DFT results

gallium antimonide, at a pressure of 3 GPa | DFT (PBEsol) | calculated energy gap 0.38 eV; vs measured: GaSb (F-43m) at ambient pressure: band gap 0.67 eV (298 K)
cesium calcium scandium fluoride CsCaScF$_{6}$ in P$\bar{6}$ | HSE06 hybrid DFT | calculated energy gap 8.19 eV
GeBiTe$_{2}$Se in C2, (001) in-plane biaxial strain of -1% | DD-r2SCANH | calculated energy gap 0.85 eV
BeZnSi$_{2}$P$_{4}$ in I$\bar{4}$ | DD-PBE0+SOC | calculated energy gap 1.86 eV
calcium gold fluoride CaAu$_{2}$F$_{8}$ in C2/m | DSH | calculated energy gap 7.12 eV
MgZr3 in Cmcm | HSE06 hybrid DFT | calculated energy gap 0.00 eV
PbIn$_{4}$P$_{4}$Se in R3m, in the unit cell of CdIn$_{4}$P$_{4}$Se | HSE06 hybrid DFT | calculated energy gap 0.93 eV
HfAl$_{5}$ intermetallic in Cmmm, under uniaxial strain of -1% in the [001] direction | HSE06 hybrid DFT | calculated energy gap 0.00 eV
Pd$_{10}$ZnCd intermetallic in C2/m | optB86b-vdW | calculated energy gap 0.00 eV
SiAsS in P-1 | DD-r2SCANH | calculated energy gap 2.31 eV
In$_{2}$Ga$_{2}$AsP$_{3}$ in Pm | MS2 | calculated energy gap 1.14 eV
AgCu$_{2}$Pt intermetallic in P$\bar{6}$m2 | r2SCAN meta-GGA | calculated energy gap 0.00 eV
VPd$_{2}$Pt intermetallic in P4/mmm, (100) in-plane biaxial strain of -0.8% | HSE06 hybrid DFT | calculated energy gap 0.00 eV
orthorhombic tridymite (silica) in C222$_{1}$, (100) in-plane biaxial strain of +2% | r2SCAN meta-GGA | calculated energy gap 6.20 eV; vs measured: unstrained SiO2 (quartz, P3121): band gap 9.0 eV (approximate)
YLi5F8 in I-4m2 | MN12-SX | calculated energy gap 9.81 eV
CuNiSn$_{4}$ intermetallic in R$\bar{3}$m | BEEF-vdW | calculated energy gap 0.00 eV